Within r²SCAN, the Lu_Y defect (next to 3 Bi, 2 Ga and 10 Y) in hexagonal Y₁₀Ga₃Bi₃ (P6̄2m) (substituted fraction x = 1/20) is found to have an energy of substitution of 0.27 eV.
Within r²SCAN, the tetragonal CoAg₃Zn₄(110) surface (P4/mmm) (film 4.0 angstroms in thickness) is found to have a density of states within about 0.2 eV of the Fermi energy of 0.338 states/eV per atom, a spin polarisation near the Fermi level of -8.03 % and a largest atomic spin magnetic moment of 1.921 Bohr magnetons.
The Ge_Si defect (4-fold site) in orthorhombic Sr₂Cu₄ZnSi₃ (C222) (substituted fraction x = 1/9) was studied in r²SCAN+SOC, where its density of states within about 0.4 eV of the Fermi energy equals 0.381 states/eV per atom.
orthorhombic Cs₄HF₂Br (Pmmm) was studied in HSE06, where its average volume per atom equals 35.1 A^3/atom.
Within PBEsol, monoclinic NaSbSe₂ (C2/m) is found to have an average volume per atom of 25.3 A^3/atom.
the tetragonal CaMgP(100) surface (I4/mmm) (film 10.2 angstroms in thickness) was studied in HSE06 (remark: doubtful: it includes the strain energy of another functional's geometry), where its specific surface energy equals 1.03 J/m2.
Within SOGGA, the Zn_Cu⁰ defect (14-fold site) in orthorhombic Cu₃ZnAl₂ (Imma) (24-atom cell, chemical potentials of the pure elements) (remark: doubtful: it includes the strain energy of another functional's geometry) is found to have an energy of formation of 0.85 eV.
Within r²SCAN, the V_Te⁰ defect (site 2 of 3) in tetragonal Cd₂HgTe₃ (P4̄m2) (24-atom cell, chemical potentials of the pure elements) is found to have an energy of formation of 1.61 eV.
The (010) surface of TiMoTaC3 (C2/m) (4.6 Å film) was studied in r²SCAN, where its density of states within about 0.2 eV of the Fermi energy equals 0.478 states/eV per atom.
The Pd_Au defect (site 1 of 3) in tetragonal La₂Au₄Al₃Si (P4̄m2) (substituted fraction x = 1/16) was studied in r²SCAN+D3(BJ)-ATM+SOC (remark: doubtful: it includes the strain energy of another functional's geometry), where its energy of substitution equals -0.21 eV.
orthorhombic Ti₃CrN₄ (Pmmm) was studied in r²SCAN, where its density of states within about 0.4 eV of the Fermi energy equals 0.405 states/eV per atom, its spin polarisation near the Fermi level equals 5.09 % and its largest atomic spin magnetic moment equals 2.365 Bohr magnetons.
Within HSE06, the V_Sr⁰ defect (14-fold site) in tetragonal Ba₄Sr₅Ir (I4/mmm) (30-atom cell, chemical potentials of the pure elements) (remark: doubtful: it includes the strain energy of another functional's geometry) is found to have an energy of formation of 1.54 eV.
Within HSE06+D3, a 2D sheet of monoclinic Mo₃S₃SeTe₂ (Cm) (1 monolayer) (remark: doubtful) is found to have an effective mass of electrons of 0.65 m0.
the monoclinic MgLa₂Y(100) surface (C2/m) (film 5.2 angstroms in thickness) was studied in HSE06, where its E_vac − EF equals 2.89 eV.
Within HSE06, a film, in (100) orientation, of Sc₆CN₂ (thickness: approx. 14 Å, indexing: ordered cell, substitution: Ga for outermost Sc) is found to have a calculated bandgap of 0.00 eV.
A film, in (100) orientation, of Ti₂RuSi₂ (thickness: approx. 9 Å, indexing: ordered cell, substitution: Ta for outermost Ti) was studied in PBEsol, where its average distance from each atom to its closest neighbor equals 2.462 angstrom, its separation of the outermost nuclei along the surface normal equals 8.177 angstrom and its dNN between a substituted site and the rest of the film equals 2.593 angstrom.
Within PBEsol, the As_Sb⁰ defect (site 2 of 5) in tetragonal In₆AsSb₅ (P4mm) (simulation box of 24 atoms) is found to have a density of states within about 0.4 eV of the Fermi energy of 0.424 states/eV per atom.
The Ru_Rh defect in tetragonal ScRh₂NiB (P4/mmm) (substituted fraction x = 1/12) was studied in LDA (remark: doubtful: it includes the strain energy of another functional's geometry), where its energy of substitution equals 0.87 eV.
Within vdW-DF-cx, the N_O defect (next to 2 Ti and 1 V) in orthorhombic WTi₂VO₈ (Cmmm) (substituted fraction x = 1/16) (remark: not the ground state) is found to have a density of states within about 0.4 eV of the Fermi energy of 0.401 states/eV per atom, a spin polarisation near the Fermi level of 59.52 %, a total magnetization of the cell of 4.976 Bohr magnetons and a largest atomic spin magnetic moment of 1.892 Bohr magnetons.
The V_Sb⁰ defect (4-fold site) in tetragonal Ba₂ScPd₄Sb₃ (P4̄m2) (simulation box of 30 atoms) was studied in HSE06, where its density of states within about 0.4 eV of the Fermi energy equals 0.477 states/eV per atom.
The V_Ag⁰ defect in tetragonal Ag₂Zn₅Al (I4/mmm) (simulation box of 32 atoms) was studied in PBEsol, where its density of states within about 0.4 eV of the Fermi energy equals 0.296 states/eV per atom.
monoclinic Mo₂Mn₂VCo (C2/m) was studied in PET-OMat-S (machine-learned potential), where its E_form equals -0.10 eV atom⁻¹.
Within PBEsol, the Sn_Cd⁰ defect in orthorhombic K₂CdSn (Cmcm) (32-atom cell, chemical potentials of the pure elements) (remark: doubtful: it includes the strain energy of another functional's geometry) is found to have an energy of formation of 0.29 eV.
The V_Ge⁰ defect in orthorhombic La₂Cu₃Ge (Fmmm) (simulation box of 36 atoms) was studied in LDA, where its density of states within about 0.4 eV of the Fermi energy equals 0.711 states/eV per atom.
BaCuO2 (P4/mmm) was studied in r²SCAN+D4, where its density of states within about 0.4 eV of the Fermi energy equals 0.202 states/eV per atom.
Within r²SCAN+SOC, the tetragonal Rb(001) surface (I4/mmm) (film 10.7 angstroms in thickness) is found to have a specific surface energy of 0.10 J/m2.
Within r²SCAN, the rhombohedral Au₃AgSn₃(101̄1) surface (R3̄) (film 12.9 angstroms in thickness) is found to have a specific surface energy of 0.58 J/m2.
Within HSE06, the Rh_Zn defect in monoclinic Ag₂ZnSiO₄ (Pc) (substituted fraction x = 1/4) is found to have a cell length a of 5.506 angstrom, a cell length b of 5.597 angstrom, a c lattice constant of 8.832 angstrom, a doped-site bond distance d_avg, averaged over the 4 nearest neighbours of 2.124 angstrom and a relative change in volume per atom of 1.643 %.
The Os_Ru defect in tetragonal YRu₄P₂ (P4₂/mnm) (substituted fraction x = 1/16) was studied in r²SCAN, where its energy of substitution equals 0.42 eV.
Te substituting for Sb in Ca2Au2PSb (P3m1) (1 in 9) was studied in vdW-DF-C09 (remark: doubtful), where its density of states within about 0.4 eV of the Fermi energy equals 0.272 states/eV per atom.
Within LDA, a neutral Sn interstitial in CdSnSe2 (P-1) (24-atom cell, from the pure elements) (remark: doubtful: it includes the strain energy of another functional's geometry) is found to have an energy of formation of 1.52 eV.
monoclinic In₅P₂Sb₃ (Cm) was studied in r²SCANh, where its calculated largest energy gap near the Fermi level equals 0.203 eV and its calculated electronic gap between occupied and empty levels equals 0.203 eV.